* Br/ZrN(100) with 1.2 Br atoms nm⁻² adsorbed on the originally clean surface, reaction 1/2 Br2(g) → Br(surface), surface area of 0.84 nm² per cell: r2SCAN+rVV10 (remark: not checked against measurements) mean differential reaction energy over the range from zero to this coverage -3.23 eV
* gas-phase ligand exchange between MoO₂F₂ and SiCl₄ to form MoO₂ClF and SiCl₃F: ωB97M-V//ωB97X-D3(BJ) (remark: not checked against measurements) enthalpy change from reactants to products at 298 K -49.4 kJ/mol, reaction Gibbs free energy (T = 100 °C, p = 1 bar) -55.9 kJ/mol, reaction Gibbs free energy (T = 200 °C, p = 1 bar) -57.7 kJ/mol, reaction Gibbs free energy (T = 300 °C, p = 1 bar) -59.4 kJ/mol, reaction Gibbs free energy (T = 400 °C, p = 1 bar) -61.1 kJ/mol
* hydroxylated monoclinic HfO2(001), with 7.6 bridging OH per nm², band of the Mo-O stretch of O bonded to Hf and Mo (one mode per cell) at the reacting site after the step O-H* + O-MoO2Cl* → (O)2MoO2* + HCl (earlier: MoO2Cl2 binds at O-H and loses Cl as HCl), 1.1 nm² cell: DFT-PBEsol (remark: not checked against measurements; the product may have lower forms) absolute IR intensity A per cell (E-field perpendicular to the surface) 13 km/mol
* amorphous SiO₂ with 4.1 OH/nm², band of the O-H stretch of hydrogen-bonded OH bonded to Si (the lower in wavenumber of 2 such; one mode per cell) at the reacting site before the step (O)2Hf(NEtMe)2* + H2O → (O)2Hf(NEtMe)(OH)* + HNEtMe (earlier: Hf(NEtMe)4 binds at O-H and loses NEtMe as HNEtMe, then the grafted group loses NEtMe as HNEtMe to another O-H), in-plane cell area of 1.5 nm²: DFT-PBEsol (remark: one small patch, and a learned potential made the glass) average length of the bonds undergoing the stretching vibration 0.997 Å
* parallel bilayer of boron phosphide in Ab Bc stacking, anion positions in capital letters, lowest atomic plane first: r2SCAN+rVV10 (remark: not checked against measurements) calculated bandgap energy 1.0 eV
* w-ZnO:Cd with Cd at 25% of cation sites, film orientation (0001), -3% biaxial strain, single quasi-random Zn₃₆Cd₁₂O₄₈ supercell, lowest unconstrained path located for switching 48 formula units: DFT (LDA) (remark: not checked against measurements) energy barrier for polarization reversal 71.3 meV per formula unit
* amorphous In-Ga-Zn oxide (In:Ga:Zn = 10:1:1), O atom (bonded to 4 In; 3.43 Å from the defect) at interstitial H (charge +1; as a hydroxyl; nearest metals Zn at 2.5 Å, In at 2.8 Å, In at 2.9 Å, In at 2.9 Å and In at 3.0 Å): DFT-r2SCAN (remark: not checked against measurements; a learned potential made the glass; without the cell's charged background, about 0.2 eV higher per unit of positive charge; with the core hole its sign may differ) O 1s binding energy shift in the initial-state approximation, relative to the O mean in the pristine film -0.05 eV, ΔEB(O 1s, initial state) with respect to the same site in the defect-free cell 0.16 eV
* Si(111), with one H on each top Si atom, reaction Si-H* + Zr(NMe2)4 → Si-Zr(NMe2)3* + HNMe2 (ligand exchange on a hydrogen-ended surface), 1.15 nm² cell: r2SCAN+rVV10 (remark: not checked against measurements; a lower path may exist) ΔE‡ relative to the adsorbed reactants 0.54 eV, relative energy of the TS (separated reactants = 0) -0.08 eV, activation barrier for the reverse reaction, starting from the adsorbed products 0.49 eV, overall Ea (max. rise from any state to a later state, incl. desorption) 0.54 eV
* clean (110) surface of GaSb, etch step (*Sb)2(*SbCl)GaCl → the surface without it + GaCl(g) (GaCl leaving; once the site has reacted with 1 Cl2), surface area of 1.58 nm² per cell: r2SCAN+rVV10 (remark: not checked against measurements; it's only for a move to another site) surface reaction energy before product desorption 0.94 eV
* W (space group Im3̄m, no. 229), Be substitutional: optB86b-vdW on r2SCAN geometries (remark: not checked against measurements) E_sol(Be) vs. bulk Be 1.06 eV
* Co adatom on Al(110): transition-state theory on r2SCAN+rVV10 (remark: this method missed its lab check on barriers; the adatom is metastable, as it's lower once it enters or rearranges the surface) rate constant k_hop(25 °C) per path, easiest direction 7.2 s⁻¹, rate constant k_hop(100 °C) per path, easiest direction 1800 s⁻¹, rate constant k_hop(250 °C) per path, easiest direction 980000 s⁻¹, rate constant k_hop(400 °C) per path, easiest direction 3.2e+07 s⁻¹
* shorted MIM capacitor with Ir(110) electrodes and a tetragonal (P42/nmc) Hf₀.₅Zr₀.₅O₂(100) dielectric, 8 cation planes thick, ordered alloy, clamped to the polar phase's lattice, pseudocubic indices, fourfold axis in the plane along the polar phase's long axis, fcc Ir strained to fit the film, abrupt single-domain model: r2SCAN+rVV10 (remark: the same calculation in HSE06 missed its lab check) n-type Schottky barrier height ΦBn (mean of the two interfaces) 2.00 eV, hole injection barrier averaged over the top and bottom electrodes 2.85 eV
* gaseous Os(OH), name: hydroxoosmium: binary-encounter-Bethe (BEB) theory on G0W0 levels//ωB97X-D3(BJ) (remark: not checked against measurements) electron-impact TICS at 50 eV 9.28 Å², electron-impact TICS at 70 eV 9.52 Å², electron-impact TICS at 100 eV 9.17 Å², electron-impact TICS at 200 eV 7.29 Å², electron-impact TICS at 500 eV 4.33 Å², electron-impact TICS at 1000 eV 2.64 Å²
* Pt(111) (clean surface), Ni atom (in C3NiO3; bonded to 3 C, and to 3 Pt of the surface) of the adsorbed product of the step Ni(CO)4 → Ni(CO)3* + CO*, areal coverage of 0.94 per square nanometer: PBEsol ΔSCF on r2SCAN+rVV10 geometries (remark: not checked against measurements; the program warned about the relaxation's electronic state; the product may have lower forms; less sure for a transition metal in a compound) Ni 2p3/2 BE shift from Ni with 4 bonded C neighbors in Ni(CO)₄ vapor (WF of the adsorbate-free surface added) -2.67 eV
* Ge(100)-(2×1), with one OH and one H on each dimer, and every OH on the same side of the row, F atom (bonded to Ge of the surface) of reacted XeF2 (split into Xe (with no bond to the surface) and 2 × F (on Ge)), coverage 0.78 per nm²: r2SCAN ΔSCF on r2SCAN+rVV10 geometries (remark: its lab check passed, but had no case like this; other products may be lower) F 1s BE (vs. E_vac of the adsorbate-free surface, one-point calibration to experiment) 689.32 eV
* the reaction Ru(acac)2(CO)2* → Ru(CH3C(O)CHC(CH2)O)(acac)(CO)2* + H* on Ru(10-15) precovered with 8.9 H per nm², 1.69 nm² cell, acac: acetylacetonate: harmonic transition-state theory on r2SCAN+rVV10//rev-vdW-DF2 (remark: the same calculation in rev-vdW-DF2 missed its lab check on clean surfaces' barriers; may be too fast, as any rise to the separated fragments isn't counted) base-10 logarithm of the forward reaction rate constant in s⁻¹ at 200 °C 8.1, base-10 logarithm of the forward reaction rate constant in s⁻¹ at 300 °C 8.8, base-10 logarithm of the forward reaction rate constant in s⁻¹ at 400 °C 9.2
* SnS₂ (space group P3̄m1, no. 164), 1T phase, [21̄1̄0] uniaxial tensile loading, remaining stresses relaxed to zero: r2SCAN+rVV10 lowest normal-mode frequency of a small supercell at tensile strain ε = 15% (centre-of-mass translations omitted, negative for an unstable mode) 1.25 THz
* amorphous InZnO_x (In/Zn = 5/1), O atom (bonded to 3 In; 3.01 Å from the defect) at an O vacancy with one H 3.7 Å away (charge -1; as H on metal; the missing O was bonded to 3 In; the metals nearest to the vacant site are In at 1.9 Å, In at 2.0 Å, In at 2.4 Å, In at 2.7 Å and Zn at 4.0 Å): LAK on r2SCAN geometries (remark: such values missed their lab check; a learned potential made the glass; the structure isn't a minimum in HSE06; it may ionize in a larger cell; metals trap two of the electrons, and in HSE06 such forms are almost never as stable as charge +1) ¹⁷O NMR quadrupolar coupling parameter C_Q 3.86 MHz
* zinc-blende AlAs (space group F-43m), interstitial In, in the lowest form on its migration path: DFT-PBEsol (remark: a rival form or path lies close; not checked against measurements) min eig(Pij), elastic dipole tensor, q = +3, EF − E_VBM = 0 (positive for expansion) 10.7 eV, intermediate principal value of the elastic dipole tensor (positive = expansive) for charge state +3, Fermi level at the VBM 12.0 eV, P_max(q = +3, EF = E_VBM), largest eigenvalue of the elastic dipole tensor (positive = expansion) 12.1 eV
* Si₂₈B₂₄N₅₄C₈H₁₀ model of amorphous SiBCN with 8 at.% hydrogen, reaction B-C + CH3OH → B-OCH3 + H-C of one molecule with one B-C bond, for one 1.65 Å bond between the attacked B (bound to 2 N, 1 C) and the leaving C (bound to 3 B, 1 Si, at 103°, 113° and 117° to the bond), selected for a low-energy transition state: PBE0-D3(BJ) on r2SCAN+rVV10 geometries (remark: the same calculation in r2SCAN+rVV10 missed its lab check on reaction energies; the glass is a bond-switching model; this glass's gap and easiest reactions may be those of defects) ΔEr with respect to the isolated gas molecule and the empty glass host (exothermic if < 0) -1.14 eV
* first saddle point for W-N bond cleavage in WO₂(OH)-NHWO₂OH, a cluster model of an oxidised tungsten nitride surface, by HCl in water, 3 further explicit waters, etchant at 1 mol/L, its parts already together, a path on which the metal first binds the new group; at this point: W-Cl forms: ωB97M-V/SMD//B3LYP-D4 W-N Wiberg bond order (bond to the leaving group) 0.51, IAO-derived charge of the tungsten center 2.04 e, intrinsic atomic orbital (IAO) charge of the departing nitrogen -0.93 e, bond order (Wiberg) of the nascent W–Cl bond 0.05
* H-containing Si vacancy near the interface of Si₄O₅N₂ on (001) Si, 3.4 Å from interface 1 on the Si side: DFT-HSE06 (remark: one site in one model; this method missed its lab check) isotropic Si-29 hyperfine coupling constant of the atom with the largest spin density, charge state 0 -263.5 MHz
* loss of one H atom from adsorbed CH₃CH₂CH₃ to the Co/Si-terminated CoSi₂(110) surface, leaving CH₃CH₂CH₂* and H*: r2SCAN+rVV10//rev-vdW-DF2 (remark: the same calculation in rev-vdW-DF2 missed its lab check) ETS − EIS, with the adsorbed reactant as initial state 1.00 eV, transition-state energy relative to the gas-phase reactant 0.58 eV
* GaAs, Si substitutional on As paired with a Si substitutional on As, charge -1, spin 1/2, about C2v symmetry, nucleus: As with 4 Ga at 2.45 to 2.49 Å, 4.01 Å from the atom with the most spin, mean of 2 alike: DD-PBE0 on HSE06 geometries (remark: probably depends on the cell's size; the isotropic part lacks core polarization) A_iso(⁷⁵As) 13.8 MHz, ⁷⁵As anisotropic hyperfine constant b (A∥ = a + 2b) 17.4 MHz
* V_N–2H complex near the Al₂O₃/Al₀.₂₅Ga₀.₇₅N(0001) interface, depth 1.5 Å in the Al₀.₂₅Ga₀.₇₅N, Ga-polar (0001) face against Al₂O₃, interface 1: DFT-HSE06 (remark: one site in one model; the defect moves or rebonds away from this site; includes a wider rearrangement of the stack; a lower state of another sort isn't counted; an unsure charge correction; the passivant doesn't stay bonded at the defect; its depth differs with its charge; not checked against measurements) binding energy relative to 2 free H atoms (positive if bound), Fermi level at the VBM of Al₀.₂₅Ga₀.₇₅N 7.33 eV
* Rh(CH₂CHCH₂)(CO)₂* → Rh(CO)₂* + CH₂CHCH₂* on CO-precovered Rh(111) (7.9 CO/nm²), in-plane cell area 1.01 nm²: RPBE//rev-vdW-DF2 (remark: the barrier may be too high, as the path starts above the reactants' lowest state; the layer rearranges into a higher form than its reference, and a lower one may exist; a lower path may have been missed; the reactant is unbound in this method, so this means little) ETS − EIS, with the adsorbed reactant as initial state 1.37 eV
* an extra Mg atom in amorphous W64B20N16, relaxed from the largest voids, mean over sites: RPBE on r2SCAN geometries (remark: not checked against measurements; a learned potential made the glass; the glass settled further at some sites) E_sol vs. bulk Mg 0.86 eV
* Aurivillius-phase SrBi₂Ta₂O₉ (space group Cmc2₁, no. 36), Ce substitutional on Sr, μi = μi(pure element) for every species: rev-vdW-DF2 with HSE06 band edges (remark: not checked against measurements) ΔHf (EF = E_VBM + Eg/2) -2.26 eV, energetically most favorable charge state, Fermi level halfway between VBM and CBM 2 e
* fluorinated β-Ga₂O₃(010) with 11.6 F/nm², reaction Ga(acnac)2* + F* + Hacnac(g) → Ga(acnac)3* + HF(g) (acnac = 4-iminopent-2-en-2-olate) at a top Ga atom (originally bonded to 3 F and 2 O), surface area of 1.37 nm² per cell: RPBE//r2SCAN+rVV10 (remark: not checked against measurements; a state may be metastable; the surface is metastable, as it has a lower form) reaction energy of the ligand's uptake 0.38 eV
* clean (101̄0) surface of AlN, C atom (bonded to O and Mo; C-O 1.21 Å, C-Mo 1.95 Å; one of 2 alike) of intact adsorbed Mo(CO)6, areal coverage of 1.08 per square nanometer: HSE06 ΔSCF on r2SCAN+rVV10 geometries (remark: its lab check passed, but had no case like this; a bond of the surface opens) C 1s BE (vs. E_vac of the adsorbate-free surface, one-point calibration to experiment) 291.02 eV
* complex of one nitrogen vacancy and 2 hydrogen atoms near the interface of Si₃N₄ on the polar surfaces of GaN, 5.1 Å inside the a-Si₃N₄ layer, measured from interface 1 with the Ga-face (0001) of GaN: DFT-HSE06 (remark: one site in one model; includes a wider rearrangement of the stack; the passivant doesn't stay bonded at the defect; not checked against measurements) energy change upon passivation, with atoms supplied by or released as H₂ molecules and the Fermi energy at the center of the GaN bandgap (negative when exothermic) -1.08 eV
* surface step Al(CH₃)₃(ads) → Al(CH₃)₂(ads) + CH₃(ads) on Al/Ir-terminated IrAl(110) with a preadsorbed F coverage of 9.8 nm⁻², in-plane cell area 1.02 nm²: harmonic transition-state theory on optB88-vdW//rev-vdW-DF2 (remark: the same calculation in rev-vdW-DF2 missed its lab check on clean surfaces' barriers; the surface itself rearranges; an adsorbed state may be short-lived; the layer rearranges into a higher form than its reference, and a lower one may exist; the layer has a lower arrangement that the search missed; the search may have missed a lower arrangement of the layer; may include a further rebuilding of the surface; an earlier saddle may be higher) log10 of the site-normalized backward rate constant in s⁻¹ at unit coverages, 300 °C 2.5